Simulation summary

r2SCAN+rVV10 predicts that the reaction GeH4(g) → GeH3* + H* (dissociative adsorption) at neighbouring atoms of two dimers in one row (bare Ge and bare Ge) on clean Ge(001)-2×1 (2.56 nm² cell) has a Ge-Ge distance at the transition state (a bond that the reaction forms) of 2.93 Å, a H-Ge distance at the transition state (a bond that the reaction forms) of 1.76 Å, a Ge-H distance at the transition state (a bond that the reaction breaks) of 1.81 Å and a lower bound on the transition state's imaginary frequency of 328 cm-1.